## amorphous SiO2 surface bearing 4.1 OH groups per nm², reaction C11H19O2* + H2 → Hthd + H* at a full inhibitor layer of 2,2,6,6-tetramethyl-3,5-heptanedione (enol) (bound by Hthd + OH* → C11H19O2* + H2O; 1.4 per nm²), 1.45 nm² cell, gas at 10 Pa
transition-state theory on r²SCAN+rVV10 results
remark: this method missed its lab check on layers' densities and losses; one patch of a glass that a learned potential made; the loss may only thin the layer; the reference surface relaxed to a lower form; the slab has a lower form
log10(net TOF / s⁻¹) at 150 °C, without competing reactions: -20.8
log10(net TOF / s⁻¹) at 250 °C, without competing reactions: -16.4
log10(net TOF / s⁻¹) at 350 °C, without competing reactions: -13.4
log10(net TOF / s⁻¹) at 450 °C, without competing reactions: -11.2

## amorphous Si3N4 with 4.3 F and 4.3 NH per nm², reaction F* + MoCl5 → Cl* + MoFCl4, 1.16 nm² cell, gas at 10 Pa
transition-state theory on optB88-vdW//r²SCAN+rVV10 results
remark: r2SCAN+rVV10 missed its lab check on sticking probabilities; a lower path may exist; its edge-sharing tetrahedra may be unusually reactive; one patch of a glass that a learned potential made; the slab has a lower form; with estimated vibrations
log10(net TOF / s⁻¹) at 150 °C, without competing reactions: -4.8
log10(net TOF / s⁻¹) at 250 °C, without competing reactions: -4.1
log10(net TOF / s⁻¹) at 350 °C, without competing reactions: -3.5
log10(net TOF / s⁻¹) at 450 °C, without competing reactions: -3.1

## bare W(110), reaction HfCl4 → HfCl3* + Cl* at a full inhibitor layer of 1,3-diisopropylimidazol-2-ylidene (bound by IiPr → C9H15N2* + ½ H2; 1.3 per nm²), 1.48 nm² cell, gas at 10 Pa
transition-state theory on r²SCAN+rVV10 results
remark: not checked against measurements; the product can fall back, so it assumes a further step that takes 1 s; with estimated vibrations
log10(net TOF / s⁻¹) at 150 °C, without competing reactions: 2.8
log10(net TOF / s⁻¹) at 250 °C, without competing reactions: 2.3
log10(net TOF / s⁻¹) at 350 °C, without competing reactions: 2.1

## bare ruthenium(0001), reaction [C4H9S]* + Ru(cymene)(chd) → [C4H9S]Ru(cymene)* + chd (Ru(cymene)(chd) = (1,3-cyclohexadiene)(p-cymene)ruthenium) at a full inhibitor layer of butanethiol (bound by BuSH → C4H9S* + ½ H2; 5.7 per nm²), 1.57 nm² cell, gas at 10 Pa
transition-state theory on rev-vdW-DF2//r²SCAN+rVV10 results
remark: not checked against measurements; from a constrained structure, not a true saddle; the final products' energy is unknown; with estimated vibrations
log10(net TOF / s⁻¹) at 150 °C, without competing reactions: -93.5
log10(net TOF / s⁻¹) at 250 °C, without competing reactions: -76.2
log10(net TOF / s⁻¹) at 350 °C, without competing reactions: -64.4

## amorphous Al2O3 surface bearing 7.2 OH groups per nm², reaction O-H* + MoO2Cl2 → O-MoO2Cl* + HCl at a full inhibitor layer of hexafluoroacetylacetone (enol) (bound by Hhfac + OH* → C5HO2F6* + H2O; 2.7 per nm²), less one molecule per cell,, 1.11 nm² cell, gas at 10 Pa
transition-state theory on ωB97M-V//r²SCAN+rVV10 results
remark: not checked against measurements; one patch of a glass that a learned potential made; the slab has a lower form; with estimated vibrations
log10(net TOF / s⁻¹) at 250 °C, without competing reactions: -2.4
log10(net TOF / s⁻¹) at 400 °C, without competing reactions: -2.5
log10(net TOF / s⁻¹) at 550 °C, without competing reactions: -2.5

## bare molybdenum(110), reaction [C6H17N2Si]* + Mo(CO)6 → [C6H17N2Si]Mo(CO)5* + CO at a full inhibitor layer of bis(dimethylamino)dimethylsilane (bound by SiMe2(NMe2)2 → SiC6H17N2* + ½ H2; 2.0 per nm²), 1.54 nm² cell, gas at 10 Pa
transition-state theory on optB88-vdW//r²SCAN+rVV10 results
remark: not checked against measurements; an unconfirmed saddle; other bonds change too; with estimated vibrations
log10(net TOF / s⁻¹) at 150 °C, without competing reactions: -18.9
log10(net TOF / s⁻¹) at 250 °C, without competing reactions: -15.7
log10(net TOF / s⁻¹) at 350 °C, without competing reactions: -13.5